DFT results

| Compound | System | Method | Remark | Result |
|---|---|---|---|---|
| amorphous Al₂O₃ with a surface fluorine density of 7.2 nm⁻² | surface O atom (bonded to 2 Al, and to Hf of the adsorbate; 1.7 Å below the adsorbate-free surface's top heavy atom) beside reacted HfCl4 (split into Cl3Hf (on F and O) and Cl (on Al)), areal coverage of 0.90 per square nanometer | PBEsol ΔSCF on r²SCAN+rVV10 geometries | its lab check passed, but had no case like this; one small patch, and a learned potential made the glass; the surface is metastable, as it has a lower form; other products may be lower | oxygen 1s ionisation energy referred to the adsorbate-free surface's vacuum level after calibration against a single measured line 537.91 eV; O 1s binding energy shift relative to the substrate peak 0.16 eV |
| dried amorphous SiO2, with strained, exposed Si and 1.4 free OH per nm² | O atom (in CO; bonded to C) of reacted CO (inserted into a surface Si-O bond), coverage 0.69 per nm² | r²SCAN ΔSCF on r²SCAN+rVV10 geometries | its lab check passed, but had no case like this; one small patch, and a learned potential made the glass; the surface is metastable, as it has a lower form; other products may be lower | oxygen 1s ionisation energy referred to the adsorbate-free surface's vacuum level after calibration against a single measured line 538.08 eV; O 1s binding energy shift relative to the substrate peak -0.09 eV; O 1s core-level shift excluding final-state screening, relative to the same line of the substrate -0.01 eV; final-state contribution to the O 1s core-level shift relative to the substrate peak -0.08 eV |